1. hexagonal La₂O₃, N(O)-Zr(La), charge 0, on the O site with 4 La at 2.37 to 2.45 Å, atom: Zr with 1 N at 1.97 Å and 3 O at 2.05 Å, part of the defect: r2SCAN ΔSCF (remark: such values missed their lab check, which had only other elements) Zr 3d core-level binding energy shift relative to substitutional Zr on the La site in charge state +1 -0.89 eV, initial-state component of the Zr 3d XPS chemical shift, referenced to zirconium substituting for lanthanum in the +1 charge state -0.81 eV, final-state relaxation contribution to the Zr 3d BE shift (reference: Zr on the La sublattice at charge +1) -0.08 eV
2. o-Hf₀.₅Zr₀.₅O₂(100) on a-SiO₂, Zr atom (bonded to 1 H at 2.05 Å and 6 O at 2.05 to 2.42 Å; bonded to the added H; 1.4 Å into the orthorhombic Hf0.5Zr0.5O2 from the interface) at an O vacancy with added H (charge +1; 0.4 Å into the orthorhombic Hf0.5Zr0.5O2 from the interface) in a stack: HSE06 ΔSCF (remark: atoms' shifts narrowly missed their lab check; one small model of the interface; the alloy is an ordered stand-in; includes a wider rearrangement of the stack) defect-induced shift in the Zr 3d binding energy of the same atom 0.29 eV
3. monoclinic ZrO2 (P21/c), Ta on Zr's site next to interstitial H, charge 0, atom: Zr with 7 O at 2.05 to 2.31 Å and 1 H at 2.34 Å, 2.3 Å from the defect: r2SCAN ΔSCF (remark: such values missed their lab check, which had only other elements) Zr 3d BE shift vs. pristine crystal 0.03 eV, initial-state Zr 3d binding-energy shift with respect to the pristine crystal 0.13 eV, final-state term of the Zr 3d CLS (referenced to the defect-free bulk) -0.10 eV
4. α-Al₂O₃ (R3̄c), Y(Al)-Zr(Al), charge +1, atom: Zr with 6 O at 2.00 to 2.12 Å, part of the defect: PBEsol ΔSCF on r2SCAN geometries (remark: such values missed their lab check, which had only other elements) Zr 3d core-level binding energy shift relative to substitutional Zr on the Al site in charge state +1 -0.18 eV
5. HfZrO4 (Pc), C on O's site next to La on Zr's site, polar orthorhombic phase, Hf and Zr in alternate (001) planes, charge -1, on the O site with 2 Hf at 2.13 to 2.25 Å and 2 Zr at 2.13 to 2.26 Å, atom: Zr with 6 O at 2.04 to 2.30 Å and 1 C at 2.13 Å, 2.1 Å from the defect: PBEsol ΔSCF on r2SCAN geometries (remark: such values missed their lab check, which had only other elements) Zr 3d BE shift vs. pristine crystal -1.12 eV
6. m-ZrO₂(010) with TiN(001) top and bottom electrodes and 5.5 additional O atoms per nm², Zr atom (bonded to 6 O at 2.07 to 2.33 Å and 1 N at 2.35 Å; bonded to the added N; 3.0 Å into the monoclinic ZrO2(010) from the electrode's outer plane) at N on O's site (0.7 Å outside the electrode's outer plane) in a stack: PBEsol ΔSCF on r2SCAN geometries (remark: atoms' shifts narrowly missed their lab check; one small model of the interface; includes a wider rearrangement of the stack; atoms move off their sites; without the defect, a final state screened by an electron from the metal, up to 1 eV under the poorly screened one; a final state screened by an electron from the metal, up to 1 eV under the poorly screened one) defect-induced shift in the Zr 3d binding energy of the same atom 0.12 eV, Zr 3d core-level shift in the initial-state approximation, with respect to the same atom in the absence of the defect 0.28 eV, final-state contribution to the Zr 3d core-level shift relative to the same atom without the defect -0.16 eV
7. W(001)/o-Hf₀.₅Zr₀.₅O₂/W(001) capacitor with an excess of 6.0 O/nm², Zr atom (bonded to 6 O at 2.07 to 2.25 Å and 1 F at 2.13 Å; bonded to the added F; 2.8 Å into the orthorhombic Hf0.5Zr0.5O2 from the electrode's outer plane that the polarization points towards) at F on O's site (2.4 Å into the orthorhombic Hf0.5Zr0.5O2 from the electrode's outer plane that the polarization points towards) in a stack: r2SCAN ΔSCF (remark: atoms' shifts narrowly missed their lab check; one small model of the interface; the stack has a lower, rebuilt form; without the defect, a final state screened by an electron from the metal, up to 1 eV under the poorly screened one; a final state screened by an electron from the metal, up to 1 eV under the poorly screened one) defect-induced shift in the Zr 3d binding energy of the same atom 0.14 eV
8. amorphous ZrO2 on amorphous SiO2, Zr atom (bonded to 7 O at 1.97 to 2.55 Å; 2.8 Å from the defect's centre; 2.9 Å into the amorphous ZrO2 from the interface) at interstitial H (charge +1; 4.6 Å into the amorphous ZrO2 from the interface) in a stack: r2SCAN ΔSCF on HSE06 geometries (remark: atoms' shifts narrowly missed their lab check; one small model of the interface) Zr 3d core-electron binding energy shift (ΔCEBE), zeroed at the interior average of the amorphous ZrO₂ film without the defect 0.15 eV
9. a-ZrO₂-coated a-Al₂O₃, Zr atom (bonded to 6 O at 2.06 to 2.26 Å; 2.4 Å from the defect's centre; 4.7 Å into the amorphous ZrO2 from the interface) at an O vacancy (charge +2; 5.7 Å into the amorphous ZrO2 from the interface) in a stack: r2SCAN ΔSCF on HSE06 geometries (remark: atoms' shifts narrowly missed their lab check; one small model of the interface; includes a wider rearrangement of the stack) Zr 3d core-electron binding energy shift (ΔCEBE), zeroed at the interior average of the amorphous ZrO₂ film without the defect 0.45 eV